With ωB97X-D3(BJ), we obtain for the reactant complex of the gas-phase oxidative addition IrCl3 + H2O → IrH(OH)Cl3 (triplet) an O–H separation for the bond that undergoes scission in the reaction of 0.97 Å, a Mayer bond order of the O–H bond broken in the reaction of 0.94, an Ir-O bond distance (bond that forms during the reaction) of 2.09 Å, an Ir-O MBO (bond formed on reaction) of 0.42, an Ir-H bond distance (bond that forms during the reaction) of 2.65 Å and an Ir-H MBO (bond formed on reaction) of 0.00.